TiCoSi (space group Pnma) (+2% uniaxial strain along [100], other dimensions held) was studied in r2SCAN, where its mean distance to the closest neighbouring atom equals 2.391 angstrom, its minimum first-shell distance around Ti equals 2.624 angstrom and its longest Ti bond length in the first coordination shell equals 3.231 angstrom.